Computed values

rev-vdW-DF2 gives atomic Cl adsorbed on Si-terminated C54-TiSi2(111) precovered with 1.7 C6H6 per nm² (surface cell area 1.82 nm²) (remark: this method missed its lab check on clean surfaces) a surface binding energy of the adsorbate, E$_{b}$ (negative if bound) of -3.38 eV.
optB88-vdW//rev-vdW-DF2 predicts that IrH(PF$_{3}$)$_{4}$ on PF$_{3}$-precovered Ir(111) (1.9 PF$_{3}$/nm²) (surface cell area 1.61 nm²) (remark: the same calculation in rev-vdW-DF2 missed its lab check on clean surfaces; an adsorbed state may be short-lived; only a state on top of the layer, and a chemisorbed one may have been missed) has a surface binding energy of the adsorbate, E$_{b}$ (negative if bound) of -1.09 eV.
ωB97M-V//r2SCAN+rVV10 predicts that O$_{2}$ adsorbed on H-terminated Ge(110), with one H on each top Ge atom (associative (non-dissociative) adsorption at 0.74 nm⁻²) (remark: not checked against measurements; at best metastable, as a reacted form is lower in r2SCAN+rVV10) has an adsorption energy, negative when adsorption is favourable of -0.09 eV.
optB88-vdW//rev-vdW-DF2 predicts that CH3NH2 adsorbed on Pt(111) (remark: the same calculation in rev-vdW-DF2 missed its lab check) has a surface binding energy of the adsorbate, E$_{b}$ (negative if bound) of -1.43 eV and a formation energy relative to CH$_{4}$(g), NH$_{3}$(g) and H$_{2}$(g) of -0.40 eV.
rev-vdW-DF2 gives Al(CH$_{3}$)$_{2}$Cl/RuAl(100) (Al termination, CH$_{3}$ precoverage 6.5 nm⁻²) (surface cell area 1.07 nm²) (remark: this method missed its lab check on clean surfaces; an adsorbed state may be short-lived) a surface binding energy of the adsorbate, E$_{b}$ (negative if bound) of -0.49 eV.
optB88-vdW//rev-vdW-DF2 gives Al(C$_{2}$H$_{5}$)$_{3}$ on Al/Rh-terminated RhAl(110) in the presence of preadsorbed C$_{2}$H$_{5}$ (4.0 × 10¹⁴ cm⁻²) (surface cell area 1.01 nm²) (remark: the same calculation in rev-vdW-DF2 missed its lab check on clean surfaces; it may split as it lands) a surface binding energy of the adsorbate, E$_{b}$ (negative if bound) of -1.16 eV and an adsorption energy relative to that on the clean surface (positive = destabilized) of 0.56 eV.
optB88-vdW//rev-vdW-DF2 gives MoO2(acac)2 adsorbed on Mo(110) precovered with 9.1 O per nm² (1.75 nm² cell, acac: acetylacetonate) (remark: the same calculation in rev-vdW-DF2 missed its lab check on clean surfaces) a surface binding energy of the adsorbate, E$_{b}$ (negative if bound) of -5.05 eV.
r2SCAN+rVV10 predicts that AlMe2(OiPr) adsorbed on bare θ-TaN(0001), ending in Ta (associative (non-dissociative) adsorption at 1.12 nm⁻²) (remark: this method missed its lab check; counts from the monomer, though the vapour can be largely dimers; the surface is metastable, as it has a lower form; at best metastable, as a reacted form is lower in r2SCAN+rVV10) has an adsorption energy, negative when adsorption is favourable of -3.39 eV.
RPBE//rev-vdW-DF2 predicts that surface-bound CH$_{3}$NCH$_{2}$ on aluminum-terminated NiAl(100) (remark: the same calculation in rev-vdW-DF2 missed its lab check) has a surface binding energy of the adsorbate, E$_{b}$ (negative if bound) of -1.84 eV and a formation energy relative to CH$_{4}$(g), NH$_{3}$(g) and H$_{2}$(g) of 1.48 eV.
RPBE//rev-vdW-DF2 predicts that CH$_{4}$ on CH$_{3}$-precovered Ru(10$\bar{1}$5) (7.4 CH$_{3}$/nm²) (surface cell area 1.35 nm²) (remark: the same calculation in rev-vdW-DF2 missed its lab check on clean surfaces) has a surface binding energy of the adsorbate, E$_{b}$ (negative if bound) of 0.12 eV and an adsorption energy relative to that on the clean surface (positive = destabilized) of 0.03 eV.
optB88-vdW//rev-vdW-DF2 predicts that adsorbed Si$_{2}$Cl$_{6}$ on the Ni-terminated δ-phase Ni$_{2}$Si(100) slab (lattice parameters b < a < c) with a preadsorbed PF$_{3}$ coverage of 1.9 nm⁻² (surface cell area 1.05 nm²) (remark: the same calculation in rev-vdW-DF2 missed its lab check on clean surfaces) has a surface binding energy of the adsorbate, E$_{b}$ (negative if bound) of -1.32 eV and an adsorption energy relative to that on the clean surface (positive = destabilized) of -0.13 eV.
r2SCAN+rVV10 predicts that Zr(NMe2)4 adsorbed on bare α-quartz SiO2(0001), closed by siloxane bridges (coverage 0.70 per nm², intact) (remark: not checked against measurements) has an adsorption energy, negative when adsorption is favourable of -0.63 eV.
rev-vdW-DF2 predicts that CH$_{3}$ adsorbed on (100)-oriented, Co/Si-terminated CoSi after prior adsorption of 8.5 Cl atoms per nm² (surface cell area 1.17 nm²) (remark: this method missed its lab check on clean surfaces; the surface itself rearranges) has a surface binding energy of the adsorbate, E$_{b}$ (negative if bound) of -1.25 eV and an adsorption energy relative to that on the clean surface (positive = destabilized) of 1.05 eV.
rev-vdW-DF2//r2SCAN+rVV10 predicts that MeOH adsorbed on hydroxylated α-Al2O3(1-102), with 4.1 terminal OH and 4.1 bridging OH per nm² (associative (non-dissociative) adsorption at 0.82 nm⁻²) (remark: not checked against measurements) has an adsorption energy, negative when adsorption is favourable of -1.63 eV.
HSE06-D3//r2SCAN+rVV10 predicts that aniline adsorbed on Si(111), with one OH on each top Si atom (associative (non-dissociative) adsorption at 0.87 nm⁻²) (remark: not checked against measurements; an idealized termination) has an adsorption energy, negative when adsorption is favourable of -0.87 eV.
HSE06-D3//r2SCAN+rVV10 predicts that HBr adsorbed on GaN(0001), with three Cl for every four top Ga atoms (coverage 0.95 per nm², intact) (remark: not checked against measurements; the slab has an unscreened polarization field) has an adsorption energy, negative when adsorption is favourable of -0.24 eV.